Simulation summary

Compound & Symmetry & System & Theory & Remark & Result \\
\hline
NbCrN & P4/nmm, tetragonal & - & MS1 & - & density of states within about 0.2 eV of the Fermi level 0.374 states/eV per atom \\
CaMg$_2$AsSb & P3m1, trigonal & (11$\bar{2}$0) facet, 6.7 Å film & HSE & - & calculated smallest direct gap 1.500 eV \\
Hf$_2$ZrIrAu$_2$Al$_3$ & Amm2, orthorhombic & Nb replacing Zr, 1 in 4 & optB86b-vdW & - & density of states within about 0.4 eV of the Fermi level 0.545 states/eV per atom \\
WTiSiC$_3$ & P3m1, trigonal & - & HSE & - & density of states within about 0.2 eV of the Fermi level 0.294 states/eV per atom \\
W$_5$Ir$_4$Ni & P4/mmm, tetragonal & - & BEEF-vdW & doubtful: it includes the strain energy of another functional's geometry & energy of formation -0.18 eV per atom \\
CdZn$_2$S$_3$ & Cc, monoclinic & (010) facet, 5.9 Å film & PBEsol+D3(BJ) & doubtful: it includes the strain energy of another functional's geometry & surface energy 0.85 J/m² \\
TiCu$_2$Al & P6$_3$/mmc, hexagonal & neutral vacant Cu site, 32-atom cell, from the pure elements & rev-vdW-DF2 & doubtful: it includes the strain energy of another functional's geometry & defect formation energy 1.32 eV \\
Ti$_6$CN$_2$ & P4$_2$/mnm, tetragonal & (001) facet, 4.6 Å film & r²SCAN & - & work function 3.24 eV \\
YTlSSe & P6$_3$mc, hexagonal & (11$\bar{2}$0) facet, 6.0 Å film & TM & - & calculated band gap 1.78 eV \\
MgHgZn$_2$S$_4$ & R3m, rhombohedral & (11$\bar{2}$0) facet, 9.8 Å film & LDA & - & electron affinity 4.05 eV \\
2H-tungsten disulphide & P6$_3$/mmc, hexagonal & Li replacing W, 1 in 8 & r2SCAN+D3(BJ) & - & lattice constant a 3.199 Å; lattice constant c 12.27 Å; mean distance from the doped site to its 6 nearest neighbours 2.452 Å; change in volume per atom 0.850 % \\
Ni$_2$Cu$_3$In$_5$ & Cm, monoclinic & - & HISS & - & calculated band gap 0.00 eV \\